rhombohedral HgBaO2 (R-3m) was studied in DFT-HSE06, where its calculated smallest direct band-gap energy Eg,dir equals 4.01 eV.

InBF4 (P213) was studied in DFT-r2SCAN, where its calculated smallest direct band-gap energy Eg,dir equals 4.82 eV.

cubic RuCa2H6 (Fm-3m) was studied in DFT-HSE06, where its calculated smallest direct band-gap energy Eg,dir equals 3.91 eV.

Within DFT-HSE06, beta-CuI (P-3m1) is found to have a calculated smallest direct band-gap energy Eg,dir of 2.95 eV. As measured, CuI (γ, cubic, F-43m) has a band gap of 3.12 eV (direct, at low temperature).

Within DFT-r2SCAN, orthorhombic Ca3NaSiSb (Pmc2_1) is found to have a calculated smallest direct band-gap energy Eg,dir of 0.67 eV.

CaCO3 (R32) was studied in DFT-HSE06, where its calculated smallest direct band-gap energy Eg,dir equals 7.44 eV.

InGe2As3Te (Cm) was studied in r2SCAN+rVV10, where its calculated smallest direct band-gap energy Eg,dir equals 0.50 eV.

orthorhombic Ta2AgTlO6 (Imm2) was studied in DFT-r2SCAN, where its calculated smallest direct band-gap energy Eg,dir equals 1.52 eV.